Simulation summary

formula, symmetry, system, functional, surface energy [J/m2]
marcasite FeTe2, Pnnm, "(010) surface, ending in Te over Fe", r2SCAN, 0.95
tetragonal MnNi4, I4/m, "(121) facet, MnNi4 termination above MnNi4", r2SCAN, 2.01
beta-Mn-type Mo3Co2N, -, "(110) facet, half a plane of Mo2N2 termination above Mo", r2SCAN, 2.88
cubic RbMnCl3, -, "(210) facet, half a plane of RbCl termination above MnCl2", r²SCAN+U, 0.28
orthorhombic ZrTi2N4, Cmcm, "(100) facet, ZrTi2N4 termination above ZrTi2N4", r2SCAN, 2.52
monoclinic FeP3O11, C2/c, "(010) facet, O (out of PO3) termination above 2 O, 2 O (out of PO3), 2 P, half a plane of O, 2 O, PO (out of PO3), 2 O, 2 Fe, 2 O, 2 O, PO2 (out of PO3) and 2 P", r²SCAN+U, 0.45
tetragonal Pt3Sb, I4/mmm, "(112) facet, half a plane of Pt termination above Pt", r2SCAN, 1.13
rhombohedral La3YO6, R-3, "(21-34) facet, LaO termination above LaO and La2Y2O8", r2SCAN, 0.98
rhombohedral Cu2Cr3GeS8, R-3m, "(10-11) facet, half a plane of Cr termination above Cu", r2SCAN, 0.91
monoclinic KMo2O2Cl7, C2/c, "(001) facet, Cl termination above Cl", r²SCAN+U+rVV10, 0.17
BaSr2O3, P-3m1, "(10-10) surface, ending in O (out of SrO) over Sr (out of SrO) and BaO", r2SCAN, 1.09
hexagonal BaTiO3, P63/mmc, "(11-20) facet, half a plane of O termination above O", r2SCAN, 0.91
monoclinic Cu2Mn3O8, C2/m, "(100) facet, Cu termination above 2 O", r²SCAN+U, 0.62
orthorhombic Sc3As2, Pnma, "(101) facet, Sc termination above Sc and ScAs2", r2SCAN, 1.25
cubic CaIn2O4, Fd-3m, "(311) facet, half a plane of In termination above 3 O", r2SCAN, 1.33
hexagonal Zr2N2Se, P63/mmc, "(10-12) facet, Zr termination above N", r2SCAN, 1.55
monoclinic CaGa4O7, C2/c, "(111) facet, Ca termination above Ga", r2SCAN, 1.17
YNiGa4, Cmcm, "(010) surface, ending in half a plane of Ga over Ga", r2SCAN, 1.15
rhombohedral Dy2AuAl6Si4, R-3m, "(0001) facet, Al termination above Si", r2SCAN, 0.96
Ba2HfO4, I4/mmm, "(100) surface, ending in Ba2HfO4 over Ba2HfO4", r2SCAN, 1.02
Hg2Cd, I4/mmm, "(110) surface, ending in Hg2Cd over Hg2Cd", r2SCAN, 0.29
monoclinic LuRu3O9, P21/m, "(100) facet, 2 O (out of 3 O) termination above 2 Ru, O, O (out of 3 O) and 2 O", r2SCAN, 1.35
orthorhombic AuSn2, Pbca, "(010) facet, Sn termination above Au", r2SCAN, 0.66
GeTe2, I-42d, "(100) surface, ending in half a plane of Ge over 2 Te", r²SCAN+rVV10, 0.43